Calculated properties

TS2 structure on the Sn–O cleavage pathway of Sn(OH)$_{3}$-OSn(OH)$_{3}$ (a molecular model of SnO$_{2}$) reacting with HF in water, 6 further explicit waters, etchant at 1 mol/L, a path on which the metal first binds the new group; at this point: 2 H transfers
functional: B3LYP-D4/C-PCM
Sn(central)–O(leaving) bond length: 2.225 angstrom
magnitude of the imaginary frequency ν‡: 595 cm^-1

a-InGaZnO (In:Ga:Zn = 1:1:2), O atom (neighbours Zn at 1.96 Å (which has 3 O), Ga at 2.03 Å (3 O), In at 2.13 Å (5 O), Zn at 2.19 Å (4 O); 2.96 Å from the defect) at an O vacancy (charge 0; the missing O was bonded to 2 In, 1 Ga and 1 Zn; nearest metals Ga at 1.6 Å, In at 1.9 Å, Zn at 2.3 Å, In at 2.7 Å and Ga at 3.0 Å), 1 eV broadening, energy scale calibrated to ZnO's measured peak
functional: LAK with a full core hole on r²SCAN geometries
remark: not checked against measurements; a learned potential made the glass; includes a lasting rearrangement of the glass
O K-edge XAS peak cross-section (1st of 2 peaks): 0.86 Mb
oxygen K-edge photoabsorption cross section at peak 2 of 2: 0.99 Mb

Cl diffusion along the Σ3 (112)[1-10] symmetric tilt grain boundary in fcc Cu
functional: RPBE
remark: the same calculation in r2SCAN missed its lab check; may depend on the cell's width
activation enthalpy of diffusion in the [1$\bar{1}$0] direction, including any defect formation enthalpy: 0.87 eV
activation energy in the easiest direction minus the bulk value: -0.37 eV
activation energy in the easiest direction minus the bulk value, plus the segregation energy: -0.90 eV

Ir(111)-(2×2) with 0.25 ML of O in fcc sites, surface Ir atom (bonded to 9 Ir, and to Br of the adsorbate; 1.2 Å below the adsorbate-free surface's top heavy atom; one of 5 alike) beside reacted TiBr4 (split into Br3Ti (on Ir and O) and Br (on Ir)), coverage 0.98 per nm²
functional: r²SCAN+rVV10
remark: other products may be lower
smallest bonded Ir–Ir distance: 2.68 angstrom
maximum Ir–Ir bond length: 2.76 angstrom
r(Ir_surf–Br_ads): 2.54 angstrom

a single Sb adatom at an A step (with a square microfacet) of Pt(111)
functional: transition-state theory on RPBE with PBEsol's prefactor
remark: the same calculation in r2SCAN+rVV10 missed its lab check on barriers
rate constant k(25 °C) per path for hops along the step's lower edge: 120 s⁻¹
rate constant k(100 °C) per path for hops along the step's lower edge: 15000 s⁻¹
rate constant k(250 °C) per path for hops along the step's lower edge: 3.5e+06 s⁻¹
rate constant k(400 °C) per path for hops along the step's lower edge: 7.3e+07 s⁻¹

3C-SiC, scandium on the silicon site (Sc$_{\mathrm{Si}}$), in its lowest form at each charge
functional: r²SCAN
remark: not checked against measurements
relaxation volume of the defect with charge 0: 9.4 Å3
dE_f/dε for biaxial strain in the (001) plane, tension positive, q = 0: -180 meV/%
strain sensitivity of the defect formation energy under [110] uniaxial tensile stress, signed minimum over orientations (q = 0): -97 meV/%
rate of change of the formation energy with uniaxial-stress tensile strain along [110], q = 0, highest value over orientations: -94 meV/%

short-circuited metal-insulator-metal stack (metal: Pt(111), insulator: wurtzite Al$_{0.67}$Sc$_{0.33}$N(0001)), 8 cation planes thick, ordered alloy with zigzag chains of the rarer cation, fcc Pt strained to fit the film, abrupt single-domain model, with Mo in place of the metal of the electrode's first plane at its top interface, polarized toward the top interface
functional: LDA on r²SCAN+rVV10 geometries
remark: the same calculation in HSE06 missed its lab check; an electrode reconstructed
conduction-band offset from the electrode Fermi level (P away from the interface): 1.46 eV
E$_{C}$ − E$_{F}$ at the interface that the polarisation points towards: 1.16 eV
hole barrier height for polarization directed away from the interface: 1.24 eV
hole injection barrier at the electrode to which the polarization points: 1.54 eV

adsorbate-free Ge(100) with tilted dimers in a p(2×2) arrangement, band of the wag of CH2 bonded to C and N (mixed with the umbrella of CH3 bonded to C; 4 modes per cell) at the reacting site after the step Hf(NEtMe)4 → Hf(NEtMe)3* + NEtMe*, 1.3 nm² cell
functional: r²SCAN+rVV10
remark: the product may have lower forms
ω$_{harm}$ (intensity-weighted mean): 1372 cm^-1

NH$_{2}$/NH-terminated β-Si$_{3}$N$_{4}$(0001) with 6.0 NH$_{2}$ nm⁻² and 6.0 NH nm⁻², C atom (in a molecule with no bond to the surface; bonded to N and 3 C; one of 2 alike) of intact adsorbed W(NtBu)2(NMe2)2, coverage 0.67 per nm²
functional: HSE06 ΔSCF on r²SCAN+rVV10 geometries
remark: its lab check passed, but had no case like this
C 1s binding energy (referenced to the vacuum level of the adsorbate-free surface, calibrated to one measured line): 290.30 eV

outward N diffusion at the Si-terminated (10$\bar{1}$1) facet of hexagonal MoSi$_{2}$, the most weakly bound atom of an adsorbed layer of 9.8 N atoms/nm² (7 per cell), with the others left on the surface, from its most stable site 2.15 to 4.3 Å deep to that up to 2.15 Å deep
functional: BEEF-vdW on rescaled rev-vdW-DF2 geometries
remark: not checked against measurements; the layer reconstructs the surface, and other reconstructions may be lower; a whole plane shifted sideways, so it may depend on the slab's size; not the effective barrier, as the route passes a lower minimum that would trap the atom
saddle-point energy relative to the initial site, ZPE not included: 0.22 eV

h-BN (space group P63/mmc), C on B's site next to a vacancy of B, at the measured lattice, charge -1, spin 1/2, about Cs symmetry, nucleus: C with 3 N at 1.27 to 1.42 Å, part of the defect, 3.0 Å from the atom with the most spin
functional: DD-PBE0 on HSE06 geometries
carbon-13 contact hyperfine coupling: -0.65 MHz
anisotropic ¹³C HFC A$_{aniso}$ (A∥ = A$_{iso}$ + 2A_aniso): 0.54 MHz
net spin within the atom's Voronoi cell: -0.001 electrons

a-InGaZnO (In:Ga:Zn = 5:1:6), O atom (bonded to 1 Ga and 2 Zn; 3.09 Å from the defect) at an O vacancy holding one H (charge -1; as H on metal; the missing O was bonded to 3 In and 1 Ga; nearest metals In at 2.2 Å, In at 2.6 Å, Ga at 2.7 Å, In at 2.8 Å and In at 3.3 Å)
functional: LAK on r²SCAN geometries
remark: such values missed their lab check; a learned potential made the glass; it may ionize in a larger cell; metals trap two of the electrons, and in HSE06 such forms are almost never as stable as charge +1
¹⁷O C_Q: 5.48 MHz

bulk solid phase of CuBr (space group F-43m), etch reaction CuBr(s) + Hhfac(g) → Cu(hfac)(g) + HBr(g)
functional: HSE06-D3(BJ)//r²SCAN+rVV10
remark: only r2SCAN+rVV10 has a lab check's verdict
overall ΔE per removed atom: 2.97 eV

gas-phase addition RuO4 + SiCl(CH3)3 → RuO3(Si(CH3)3(O))Cl
functional: ωB97X-D3(BJ)
remark: a species has a lower, rearranged form; a ground state's spin is unsure
Δ$_{r}$S(298 K, 1 bar): -145.7 J/(mol K)
ZPE contribution to the enthalpy of reaction: 3.7 kJ/mol

gaseous SnCl2(C2H4), name: dichloro(ethylene)tin
functional: binary-encounter-Bethe (BEB) theory on Hartree-Fock orbitals with an ωB97M-V threshold
remark: this method missed its lab check
maximum total electron-impact ionization cross section: 15.3 Å²

gaseous InMe(OH)2, name: dihydroxo(methyl)indium
functional: G0W0@ωB97X-D3(BJ)//ωB97X-D3(BJ)
ionisation energy of occupied level 1, counted from the highest, degenerate levels grouped: 10.8 eV

Mg substituting for Ti at the coincidence interface of C54 TiSi2(001) with Si-terminated 3C-SiC(111), one solute atom per 0.59 nm², matched at 3:7 surface cells, rotated by 10.7°, SiC strained by 1.6% and 1%, with a the shortest axis and c the longest
functional: r²SCAN
remark: not checked against measurements; an idealized interface, with no sites tried inside the SiC; includes a transfer of charge that parted faces wouldn't have
free-surface segregation energy E$_{seg}$^FS (solute on the SiC fracture surface, referenced to a substitutional site in bulk TiSi$_{2}$, negative if bound): -2.21 eV

COOH adsorbed on Mo(110) precovered with 1.8 CH2CHCHCH2 per nm², 1.12 nm² cell
functional: r²SCAN+rVV10//rev-vdW-DF2
remark: the same calculation in rev-vdW-DF2 missed its lab check on clean surfaces; the layer has a lower arrangement that the search missed
reaction energy to form it from the gases H$_{2}$O, CH$_{4}$ and H$_{2}$: 0.57 eV
ΔΔE_ads vs. clean surface (positive = weaker binding): -0.03 eV

cubic Y$_{2}$O$_{3}$ (space group Ia$\bar{3}$), vacancy–nitrogen defect pair (V$_{\mathrm{O}}$–N$_{\mathrm{O}}$), charge +2, spin 1/2, about C1 symmetry, nucleus: O with 4 Y at 2.16 to 2.35 Å, 3.13 Å from the atom with the most spin
functional: DD-PBE0 on HSE06 geometries
isotropic ¹⁷O hyperfine constant A$_{iso}$: -1.50 MHz
anisotropic part b of the ¹⁷O hyperfine interaction (A∥ = a$_{iso}$ + 2b): -1.73 MHz
¹⁷O nuclear quadrupole coupling e²Qq/h: -1.04 MHz
net spin within the atom's Voronoi cell: 0.012 electrons

aminated monoclinic HfO2(001), with 3.8 bridging NH2 and 3.8 bridging OH per nm², band of the symmetric N-H stretch of weakly hydrogen-bonded NH2 bonded to two Hf (one mode per cell) at the reacting site after the step N-H* + MoO2Cl2 → N-MoO2Cl* + HCl, 1.1 nm² cell
functional: PBEsol
remark: not checked against measurements; the product may have lower forms; rough, from few k-points
infrared intensity per cell, sum of the two in-plane polarizations: 73 km/mol

the gas-phase dissociation In(MeCp)Me → InMe + MeCp
functional: CCSD(T)//ωB97X-D3(BJ)
remark: not checked against measurements
bond dissociation energy at 0 K: 1.13 eV

initially clean hexagonal La$_{2}$O$_{3}$(0001) slab in which 3.3 O nm⁻² have each been replaced by 2 Cl, reaction O(surface) + Cl2(g) → 2 Cl(surface) + 1/2 O2(g), 1.20 nm² cell
functional: rev-vdW-DF2//r²SCAN+rVV10
remark: not checked against measurements; a rebuilt layer, which a real surface needn't reach
integral reaction energy at this coverage, averaged from zero coverage: -2.09 eV

In$_{2}$O$_{3}$(111) (bixbyite, Ia-3, fluorinated surface, 3.4 F/nm²), reaction In(OH)* + F* + H2O(g) → In(OH)2* + HF(g) at a top In atom (originally bonded to 3 O and 3 F), 1.78 nm² cell
functional: RPBE//r²SCAN+rVV10
remark: not checked against measurements
reaction energy of the ligand's uptake: 0.28 eV

splitting of the B–O bond of B(OH)$_{2}$-OSi(OH)$_{3}$ (a molecular model of borosilicate glass) on reaction with HF in water, 1 further explicit water, etchant at 1 mol/L, associative path
functional: ωB97M-V/SMD//B3LYP-D4
remark: this method missed its lab check; in ωB97M-V/SMD it lies below a neighboring minimum, so is no barrier from that side
Gibbs free energy of the fourth transition state (B-O bond cleavage) relative to the separated reactants at 25 °C: 38.4 kJ/mol

gas-phase reaction CoCp(CO)2 + SiF(OSiH3)3 → CoF(CO)2 + Si(OSiH3)3(cyclo[CHCHCHCHCH]), second reactant: a molecular model of a fluoride; surface modeled: silica
functional: ωB97X-D3(BJ)
Δ$_{r}$S(298 K, 1 bar): 30.4 J/(mol K)
ZPE contribution to the enthalpy of reaction: -10.6 kJ/mol

regular Al–Sn bond near the a-Al$_{2}$O$_{3}$/SnO(001) interface, 0.7 Å into the SnO from interface 1, total charge 0, reaction: Al-Sn + HF → Al-F + H-Sn
functional: RPBE
remark: one path at one site in one model; may include a change elsewhere in the stack; more than one step, with one saddle converged; not checked against measurements
E$_{TS}$ − E(site⁰) − E(HF, gas): 2.31 eV

gaseous Mg(NH2)(NEtMe), name: amido(ethylmethylamido)magnesium
functional: binary-encounter-Bethe (BEB) theory on G0W0 levels//ωB97X-D3(BJ)
remark: not checked against measurements
σ$_{ion}$ (total, electron impact, 8 eV): 0.0778 Å²
σ$_{ion}$ (total, electron impact, 10 eV): 0.735 Å²
σ$_{ion}$ (total, electron impact, 12 eV): 1.61 Å²
σ$_{ion}$ (total, electron impact, 15 eV): 3.55 Å²
σ$_{ion}$ (total, electron impact, 20 eV): 7.51 Å²
σ$_{ion}$ (total, electron impact, 30 eV): 12.9 Å²

MoC (space group P$\bar{6}$m2), Si solute, rich limits set by the pure elements or spontaneous vacancies, ignoring other compounds
functional: PBEsol on r²SCAN geometries
remark: the same calculation in r2SCAN missed its lab check
Q (V_Mo mechanism, equilibrium, Mo-rich, from the most stable site): 10.12 eV
activation energy for C-vacancy-mediated diffusion at equilibrium under Mo-rich conditions, referenced to the most stable site: 3.87 eV
activation energy for Mo-vacancy-mediated diffusion at equilibrium under C-rich conditions, referenced to the most stable site: 8.77 eV
Q (V_C mechanism, equilibrium, C-rich, from the most stable site): 4.32 eV

wurtzite AlN (space group P63mc), B on Al's site next to Y on Al's site, charge 0, Cs symmetry, local vibrational mode: the highest of 3, mainly a stretch of N-B
functional: RPBE at r²SCAN's lattice
ω$_{harm}$: 1049 cm^-1

O vacancy near the interface between amorphous Al$_{2}$O$_{3}$ and monolayer MoS$_{2}$, Al$_{2}$O$_{3}$ on top, 2.1 Å into the amorphous Al2O3 from interface 1, at a site bonded to 3 Al
functional: TASK
remark: one site in one model; shallow levels aren't counted; a nearby site is lower; a lower state of another sort isn't counted; includes a wider rearrangement of the stack; a lower structure may be missing
stable charge state q for all Fermi levels in the gap of the MoS$_{2}$ monolayer: 2 e

amorphous InGaO_x (In/Ga = 1/5), O atom (bonded to 1 In and 2 Ga at 1.79 to 2.10 Å), defect-free, quenched sample 6
functional: r²SCAN with semicore states
remark: such values missed their lab check; a learned potential made the glass
¹⁷O C_Q: 4.77 MHz

amorphous InZnO_x (In/Zn = 1/1), O atom (bonded to 4 Zn at 1.94 to 2.03 Å), defect-free, quenched sample 6
functional: r²SCAN with semicore states
remark: such values missed their lab check; a learned potential made the glass
¹⁷O C_Q: 2.82 MHz